Simulation summary

formula, space group, case, expt., functional, remark, result
Be₄FeGe, F4̄3m, -, -, SCAN, -, V/N 8.8 Å³ per atom
Hf₂TiSiO₈, P2/m, external pressure of 3 GPa, -, MS-B86bl, -, directionally averaged hole effective mass (harmonic mean) 1.891 m_0
Ta₃Ag₂, I4/mmm, -, -, rev-vdW-DF2, -, density of states N(E) averaged over approximately E_F ± 0.2 eV 0.612 states/eV per atom
HfO2, Pmn21, +2.25% shear strain between [100] and [010], -, DFT (r2SCAN), -, E(ε) − E(0) 1.607 meV atom⁻¹; shear stress 2.046 GPa
Cd₂Be₃S₅, I4̄m2, -, -, hybrid DFT (HSE06), -, theoretical E_g^dir 3.506 eV; directionally averaged hole effective mass (harmonic mean) 0.496 m_0
Ti₂Ta₂CoAl₇, Imm2, "(001) biaxial strain, ε = -1.5%", -, SOGGA, -, magnetic moment per atom 0.04 μB/atom
PbZnTe₂, R3m, -, -, DFT (LDA), -, V/N 32.8 Å³ per atom
LaYNi₂Ge₄, Amm2, "(001) biaxial strain, ε = +0.75%", -, N12, -, theoretical bandgap 0.00 eV
K₂O, -, "ultrathin sheet, in the Tl₂O lattice", -, CHGNet 0.3.0+D3(BJ) (machine-learned potential), -, lowest zone-centre optic mode frequency (negative when imaginary) 89.76 cm^-1
C₅H₈Te₃, C2/c, -, -, revM06, -, theoretical E_g^dir 3.118 eV
Ag2Co5Cu, Cmmm, -, -, hybrid DFT (HSE06), -, theoretical bandgap 0.00 eV
Mn2CoGe, P4/mmm, -, -, PBEsol+SOC, -, theoretical bandgap 0.00 eV
HfInS2, R-3m, -, -, PET-OMat-S (machine-learned potential), without LO-TO splitting, highest optical phonon frequency at Γ 330 cm^-1
InCuO, P2₁/m, external pressure of 4.5 GPa, -, MS1, -, density of states N(E) averaged over approximately E_F ± 0.4 eV 0.164 states/eV per atom
LiLuPtGe, F4̄3m, in the LiLuNiGe lattice, -, DFT-PBEsol, -, theoretical E_g^dir 1.522 eV
TiPt2Se6, C2/m, -, -, r2SCAN+D3(BJ), -, theoretical bandgap 0.15 eV
Mn₂SnSe₄, I4̄2m, -, -, PET-OMat-S (machine-learned potential), doubtful: it relaxed to a cell whose proportions differ from the given one's by over 8%, VRH shear modulus G 11.31 GPa; aggregate Young's modulus Y (VRH) 29.34 GPa; Poisson's ratio (Voigt–Reuss–Hill average) 0.297; longitudinal sound velocity v_l (polycrystalline) 2.945 km/s; transverse wave speed c_T in a polycrystalline solid 1.582 km/s; Debye characteristic temperature from elastic data 172.0 K
Mg₃Cd₃S₄Se₂, P3m1, "(0001) biaxial strain, ε = +3%", -, hybrid DFT (HSE06), -, lattice strain perpendicular to the (0001) planes -2.789 %
MnPtCo₄, Cmmm, -, -, mBEEF, -, density of states N(E) averaged over approximately E_F ± 0.2 eV 0.663 states/eV per atom; spin polarization around the Fermi energy -47.38 %; highest spin magnetic moment among all atomic sites 3.779 μB
GaAl₂As₃, P3m1, -, -, DFT (r2SCAN), doubtful, electron band mass 0.11 m_0
LiAgAl2Se4, I-42m, -, -, PET-MAD-S 1.6 (machine-learned potential), without LO-TO splitting, highest optical phonon frequency at Γ 412 cm^-1
LaLu₅Ru₄Ni₂, I4/mmm, -, -, DFT (r2SCAN), -, E_form -0.41 eV atom⁻¹
Y₃RuZn₃Ge₂, P6̄2m, -, -, DFT (r2SCAN), -, V/N 19.4 Å³ per atom
HfZr₂Ni₄Ge₄, Immm, uniaxial [100] strain of +1%, -, DFT (r2SCAN), -, longest Hf–neighbour distance in the first coordination sphere 2.758 Å; average lateral strain -0.282 %
Hf₆Ga₂C, P4/mmm, -, -, DFT (LDA), doubtful: it includes the strain energy of another functional's geometry, E_form -0.41 eV atom⁻¹
Pb₄HgTe₅, I4/mmm, -, -, TM, -, theoretical bandgap 0.00 eV
Ti₅Co, P4/mmm, -, -, DFT-PBEsol, -, compression modulus 132 GPa
MnFe₉CoPt, P4mm, -, -, DFT (r2SCAN), -, lattice parameter a 4.089 Å; c-axis length 8.776 Å; density 9.185 g/cc; mean NN distance 2.494 Å
AgReO4, I41cd, -, AgReO4 (I41/a): density 7.05 g/cm³ (298 K), DFT (r2SCAN), -, density 5.924 g/cc; mean NN distance 1.831 Å; lattice parameter a 13.10 Å; c-axis length 9.357 Å; average of the 4 shortest interatomic distances from the Ag site 2.402 Å
Fe₂Pd₇, Fmmm, spin polarization neglected, -, BEEF-vdW, -, density of states N(E) averaged over approximately E_F ± 0.4 eV 1.927 states/eV per atom
In2Ga4Te5Se, Cm, -, -, r2SCAN0, -, theoretical E_g^dir 2.348 eV
VMoO₅, P4/n, -, -, hybrid DFT (HSE06), -, magnetic moment per atom 0.14 μB/atom